A neutral vacant Si site in TaHfSi2 (R-3m, No. 166) (28-atom supercell, referenced to the pure elements) was studied in GGA-PBE (remark: doubtful: it includes the strain energy of another functional's geometry), where its formation energy E_f equals 1.50 eV.
Within PBE+D3, a neutral Cd antisite on the Hg site in ZnHgCdS3 (P3m1, No. 156) (24-atom supercell, referenced to the pure elements) is found to have a formation energy E_f of -0.79 eV.
A neutral Ga-on-In antisite in InGaBAs3 (P3m1) (24-atom cell, from the pure elements) was studied in r2SCAN meta-GGA, where its formation energy E_f equals -0.58 eV.
Within PET-MAD-S 1.6 (machine-learned potential), a neutral vacant As site (site 1 of 2) in ordered GaP0.5As0.5 (R3m, No. 160) (32-atom supercell, referenced to the pure elements) is found to have a formation energy E_f of 3.55 eV.
A neutral vacant Ti site in Al6TaTi (P4/mmm, No. 123) (32-atom supercell, referenced to the pure elements) was studied in GGA-PBEsol, where its formation energy E_f equals 2.70 eV.
Within SevenNet-l3i5 (machine-learned potential), neutral O at an interstitial site in ordered Sc0.8In0.2N (C2/m, No. 12) (30-atom supercell, referenced to the pure elements) is found to have a formation energy E_f of 0.91 eV.
A neutral vacant C site (site 2 of 3) in 6H-SiC (48-atom simulation cell, C-rich chemical potentials) was studied in r2SCAN meta-GGA (remark: doubtful: it includes the strain energy of another functional's geometry), where its formation energy E_f equals 4.81 eV.
Within GGA-PBEsol, a neutral vacant Sn site (next to 3 Si and 1 Sn) in ordered Si0.5Sn0.5 (R-3m, No. 166) (32-atom simulation cell, Si-rich chemical potentials) (remark: doubtful) is found to have a formation energy E_f of 3.20 eV.
A neutral Si-on-Ge antisite (site 2 of 2) in Ge2SiN4 (Cc) (28-atom cell, from the pure elements) was studied in GGA-PBEsol, where its formation energy E_f equals -2.25 eV.
Within MACE-MPA-0 (machine-learned potential), a neutral Ca vacancy in SrCaC2O6 (Pmc21) (40-atom cell, from the pure elements) is found to have a formation energy E_f of 8.30 eV.
A neutral As-on-Ga antisite in GaAl2PAs2 (P3m1) (24-atom cell, from the pure elements) was studied in r2SCAN meta-GGA (remark: doubtful: it includes the strain energy of another functional's geometry), where its formation energy E_f equals 2.44 eV.
Within GGA-PBEsol, a neutral Al antisite on the Ta site (site 1 of 3) in Al2Ta3TiC2 (P3m1, No. 156) (32-atom supercell, referenced to the pure elements) (remark: doubtful) is found to have a formation energy E_f of 1.94 eV.